Simulation summary

orthorhombic B1 C2 N1 (Pmm2), -0.75% isotropic strain within the (100) plane
functional: GW (G0W0 from PBE)
computed band-gap energy: 3.03 eV
observed: unstrained B1 C2 N1 (phase not stated): band gap = 2.1 eV (indirect, high-resolution EELS)

monoclinic As2 Ga2 Sr1 (P2₁/c), -1% isotropic strain within the (001) plane
functional: HSE06@PBE
computed band-gap energy: 1.52 eV

hexagonal Br2 Cl1 Cs3 (P6̄m2)
functional: GW (G0W0 from PBE)
computed band-gap energy: 6.82 eV

monoclinic S2 Sn1 Sr1 (P2₁/c), with the lattice vectors of BaSnS₂
functional: LDA
computed band-gap energy: 1.15 eV

monoclinic ordered Sn₀.₅Ge₁.₅SiN₄ (Pm), -1.5% uniaxial strain parallel to [100]
functional: GGA-PBE
computed band-gap energy: 2.24 eV

tetragonal Ag2 Ba1 Ge1 S4 (I4̄2m), +3% equibiaxial strain in (001), other strain components zero
functional: GGA-PBE
computed band-gap energy: 0.32 eV
observed: unstrained Ag2 Ba1 Ge1 S4 (tetragonal, I-42m): band gap = 2.02 eV

tetragonal Al1 Co1 Cu1 W1 (P4mm)
functional: AM05
computed band-gap energy: 0.00 eV

cubic ordered Cs₀.₂₅K₀.₇₅Cl (Pm3̄m), +1.6% equibiaxial strain in (001), other strain components zero
functional: HSE
computed band-gap energy: 5.71 eV

TiSiC2 (P63mc), -1% biaxial strain in the (0001) plane
functional: GGA-PBE
computed band-gap energy: 0.90 eV

orthorhombic ordered SnSe₀.₅S₀.₅ (Pmc2₁)
functional: r²SCAN
computed band-gap energy: 0.44 eV

monoclinic Co1 Ge4 Ni2 Ti1 (Pm)
functional: WC
computed band-gap energy: 0.00 eV

tetragonal O4 Ta1 Y1 (P4̄m2)
functional: vdW-DF
computed band-gap energy: 2.33 eV
observed: O4 Ta1 Y1 (phase not stated): optical gap = 5.0 eV (luminescence excitation spectrum)

orthorhombic Na3 Sb1 (Pmm2), +1.6% uniaxial strain parallel to [010]
functional: r²SCAN
computed band-gap energy: 0.00 eV
observed: Na3 Sb1 (hexagonal, Na3As type, P63/mmc): band gap = 1.1 eV (n-type)

monoclinic ordered NbW₀.₇₅Mo₀.₂₅ (Pm)
functional: GGA-PBE
computed band-gap energy: 0.00 eV

FeCo7 (Cmm2)
functional: LAK
computed band-gap energy: 0.00 eV

trigonal ordered WS₁.₅Se₀.₅ (P3m1)
functional: r²SCAN
computed band-gap energy: 0.93 eV